According to r2SCAN molecular dynamics, the recoil ejection of Br from the surface of amorphous HfO2 with 6.7 OH per nm², then modified (OH replaced by Br: 3.3 per nm²) (kick along the outward normal to the Br atom, which has 2 Br-Hf bonds to the surface and lies 2.00 Å below the highest atom, 1.19 nm² cell at 0 K) (remark: not checked against measurements; it probably comes clear as an ion, and the cost of making it neutral is counted; a learned potential made the glass; from the kinematics of one elastic head-on hit from behind, so not a sputtering threshold) has a minimum He ion energy needed to transfer the threshold recoil energy of 34.1 eV, a minimum Ne ion energy needed to transfer the threshold recoil energy of 9.61 eV, a minimum Ar ion energy needed to transfer the threshold recoil energy of 6.96 eV, a minimum Kr ion energy needed to transfer the threshold recoil energy of 6.19 eV, a minimum Xe ion energy needed to transfer the threshold recoil energy of 6.58 eV and a threshold incident electron energy Eth for knock-on ejection of 190 keV.